Calculated properties

r2SCAN+rVV10 gives the band of the Si-O stretch of O bonded to Si and Sn (mixed with the Sn-O stretch of O bonded to Si and Sn; one mode per cell) at the reacting site after the step Sn-O-H* + HfCl4 → Sn-O-HfCl3* + HCl (earlier: SnCl4 binds at O-H and loses Cl as HCl, then H2O replaces the grafted group's Cl with OH, releasing HCl (three times)) on OH-terminated α-cristobalite SiO2(101) with 4.9 single Si-OH groups per nm² (1.6 nm² cell) (remark: the product may have lower forms) a mean bond length ⟨r⟩ of the stretching bonds of 1.615 Å, a k∥ (Cartesian, interatomic, along the bond) of 26.7 eV/Å² and a share of the assigned vibration in the band of 70 %.